Simulation summary

When Ga3N2As (#44) (+2.25% shear strain between [100] and [010]) is calculated with SevenNet-0 (machine-learned potential), the strain-induced change in total energy is 0.509 meV/atom and the shear stress is 0.463 GPa.
When Ge2SbAlSe5 (P3m1) (+1.6% biaxial strain in the (0001) plane, other dimensions held) is calculated with rev-vdW-DF2, the strain-induced change in total energy is 4.529 meV/atom and the mean in-plane stress (negative in compression) is 1.926 GPa.
We ran MACE-MPA-0 (machine-learned potential) on alpha-cadmium(II) sulfate (-4.5% uniaxial strain along [001], other dimensions held) and found that its strain-induced change in total energy is 6.954 meV/atom and its longitudinal stress in uniaxial tension (+) or compression (−) is -4.114 GPa.
When Zn3As2 (Ia-3) (+2% biaxial strain in the (001) plane, other dimensions held) is calculated with PBE, the strain-induced change in total energy is 5.526 meV/atom and the mean in-plane stress (negative in compression) is 2.157 GPa.